Within WC, BaTiO3 in Amm2 is found to have a computed smallest direct gap of 2.827 eV. When BaTiO3 (P4mm) is measured, the smallest direct gap is 3.05 eV (298 K, optical absorption).
Within r²SCAN, Ba3HfZr2P6 in C2/m, #12 is found to have a formation energy of -1.35 eV per atom.
Within DFT-LDA, Ca2GeS4 in P21/m is found to have an electron effective mass of 0.65 electron masses.
TaHf7N4 in P3m1, #156 (-1.6% biaxial strain in the (0001) plane) was studied in PET-OMat-S (machine-learned potential), where its volume equals 14.9 Å³ per atom.
Within r²SCAN, Li2HgGeS2Se2 in Fmm2, #42 is found to have a volume of 22.9 Å³ per atom.
MoCo3Si5 in I-4m2, #119 was studied in PET-OMat-S (machine-learned potential), where its formation energy equals -0.38 eV per atom.
Ce2Ru2Al2C in C2/m (-1.5% uniaxial strain along [100], other dimensions held) was studied in HSEsol, where its density of states within about 0.2 eV of the Fermi level equals 0.458 states/eV per atom, its spin polarisation near the Fermi level equals 0.49 % and its largest spin moment on one atom equals 0.935 μB.
HfMo3C2N2 in R-3m, #166 was studied in r²SCAN, where its volume equals 10.7 Å³ per atom.